Calculations on Y3LuCo4C4 (I-42m) with hybrid DFT (HSE06) (remark: doubtful) yield an energy of mixing from YCoC and LuCoC in the P42/mmc structure of 1.190 meV/atom.
Calculations on Ga3AsSb2 (P3m1, #156) (at 2 GPa) with optB86b-vdW yield a density of states within about 0.2 eV of the Fermi level of 0.035 states/eV per atom.
With HSE12s, we obtain for SnPt7 (Fm-3m, #225) (remark: without LO-TO splitting) a highest zone-center phonon of 191 cm-1.
With rSCAN, we obtain for ordered HgS0.25Se0.25Te0.5 (P3m1, #156) a calculated band gap of 0.00 eV.
Calculations on SnCuPd2 (Fmmm, #69) with DFT-PBEsol yield a density of states within about 0.4 eV of the Fermi level of 0.379 states/eV per atom and a highest zone-centre vibration of the computed cell of 216.8 cm⁻¹.
With r²SCAN+rVV10, we obtain for Li2MgSnSe4 (I-4) a volume of 25.4 Å³/atom.
Calculations on Mg2BaO3 (Immm, #71) with SG4 yield a volume of 13.1 Å³/atom.
Calculations on InGaNAs (Pmn21, #31) (-3% biaxial strain in the (001) plane, other dimensions held) with optB88-vdW yield a density of states within about 0.2 eV of the Fermi level of 0.029 states/eV per atom, an energy relative to the unstrained cell of 22.42 meV/atom and a mean in-plane stress, positive in tension of -6.511 GPa.
With DFT (r2SCAN), we obtain for ZnMg2Se2Te (I-4m2, #119) a lowest optical phonon at the zone centre (negative if imaginary) of 53.94 cm⁻¹.
With DFT-PBEsol, we obtain for TlAgGeCl6 (P312, #149) a volume of 28.0 Å³/atom.
With DFT-PBEsol, we obtain for NbNaS2 (P-6m2, #187) a formation energy of -1.30 eV/atom.
With optPBE-vdW, we obtain for CoCN2 (P63/mmc, #194) a volume of 9.1 Å³/atom.
Calculations on Hf2YN3 (P-3m1, #164) (+2% uniaxial strain along [0001]) with DFT (r2SCAN) (remark: without LO-TO splitting) yield a highest zone-center phonon of 516 cm-1.
Calculations on VNbHfN3 (P312, #149) with hybrid DFT (HSE06) yield a formation energy of -1.24 eV/atom.
With optB88-vdW, we obtain for HfCs2Cl4Br2 (C2/m, #12) a shear modulus (Hill average) of 8.86 GPa, a Young's modulus (Hill average) of 22.78 GPa, a Poisson's ratio (Hill average) of 0.286, a longitudinal speed of sound in a polycrystal of 2.622 km/s and a transverse speed of sound in a polycrystal of 1.436 km/s.
With HISS+SOC, we obtain for Tl3LiFr2Cl6 (Amm2, #38) a calculated band gap of 3.79 eV.